Calculated properties

With PET-OMat-S+D3(BJ) (machine-learned potential), we obtain for Bi incorporated on the Sn sublattice in SnSi₅C₆ (space group R3, No. 146) (1 in every 4 substituted) a substitution energy E_sub of 2.27 eV. With GGA-PBEsol, we obtain for P incorporated on the As sublattice (site 2 of 5) in ordered In₀.₆Al₀.₄As (space group Cm, No. 8) (1 in every 15 substituted) a substitution energy E_sub of -0.09 eV.